Task: estimate the r²SCAN+rVV10 result for the β-Si3N4 (10-10) facet taken from the bare state to a loading of 3.0 adsorbed HF per nm² (1.32 nm² cell) (remark: a rebuilt layer, which a real surface needn't reach; from a provisional projection).
Answer: ⟨ICOHP⟩ of intact Si–N back bonds, before modification, surface Si sites taking up 1 added F -9.27 eV and post-modification mean ICOHP of surviving back bonds to N at surface Si bonded to 1 added F -8.34 eV